Crystal; Symmetry; Functional; Enthalpy of formation [eV/atom]
Ni3PtO5; Pm; r2SCAN+U; -1.03